Computed values

- clean Cu(111) vs. amorphous Al2O3 with 7.2 OH/nm², initial uptake of pentakis(dimethylamido)tantalum with no inhibitor, partial pressure of the precursor: 10 Pa: transition-state theory on r2SCAN+rVV10 (no better than guessing on published processes) (remark: this method missed its lab check on sticking probabilities; first steps on ideal surfaces, not a film's selectivity; one patch of a glass that a learned potential made; the slab has a lower form; this approach missed its lab check on selectivity; uptake on Cu(111) may be too high) log10 of the uptake rate ratio of Cu(111) to Al2O3 at 150 °C 0.0, log10 of the uptake rate ratio of Cu(111) to Al2O3 at 250 °C 0.0, log10 of the uptake rate ratio of Cu(111) to Al2O3 at 350 °C -0.2